Computed values

* BaSnN$_{2}$ (P2$_{1}$2$_{1}$2$_{1}$): r²SCAN+rVV10 B$_{0}$ 90 GPa
* KHf$_{2}$As$_{3}$ (P$\bar{3}$m1): r²SCAN+rVV10 magnetic moment 0.00 μ_B/atom
* CeTbSe$_{3}$ (R3c): r2SCAN energy above the lowest-energy combination of other phases 37 meV/atom
* LiBi3O3SICl (P21/m): r²SCAN+rVV10 shear elastic modulus 19 GPa, tensile modulus 49 GPa
* TlCa$_{3}$InTe$_{4}$ (P$\bar{3}$m1): r2SCAN E$_{f}$ -1.37 eV per atom
* Cs$_{4}$AuI$_{3}$ (P4/mmm): r²SCAN+rVV10 electron effective mass m* 0.40 m0
* GeSi$_{3}$O$_{8}$ (P3$_{2}$21), N-on-O substitution (N$_{\mathrm{O}}$): r²SCAN, against HSE06's band edges donor ionization energy ΔE$_{D}$ from the conduction band edge 6.78 eV, depth of the deepest N level 3.34 eV, acceptor transition level relative to the valence band maximum 3.63 eV
* CdGe$_{3}$O$_{7}$ (P$\bar{1}$): HSE06 calculated VBM–CBM gap 3.19 eV
* BeRh$_{2}$O$_{4}$ (Pnma): HSE06 calculated E$_{g}$^dir 2.94 eV, mass density 6.94 g/cm³, energy above the lowest-energy combination of other phases -50 meV/atom
* MgVSi$_{2}$O$_{6}$ (C2/c): r2SCAN B$_{0}$ 130 GPa
* CoPt7 (Fm-3m): r2SCAN B$_{0}$ 257 GPa
* Cu$_{4}$Zn$_{2}$InO$_{8}$ (I4/mmm), (101) surface, slab: large: r2SCAN energy of oxygen adsorption with the regularized-restored SCAN (r²SCAN) functional 2.07 eV, ΔE$_{ads}$(OOH) at the r²SCAN level 3.17 eV, difference in adsorption energy (O minus OOH) at the r2SCAN level -1.09 eV